[PET-OMat-S (machine-learned potential)] MgHfPtZn (space group P4/nmm): total energy with respect to the F-43m-ordered phase = 42.51 meV atom⁻¹
[PBEsol] LiPbRhZr (space group No. 216): calculated Eg (direct) = 1.801 eV